- (111) interface with fcc Rh below and fcc Ir above, the lowest in energy of 3 small samples, listed from the bottom up, strained by up to 0.6%, close-packed rows parallel, with about 25% of the atoms exchanged at random between the two interfacial planes: DFT-r2SCAN (remark: the mixing is imposed, and needn't be stable) d_min(Rh–Ir) across the lower Rh/upper Ir interface 2.68 Å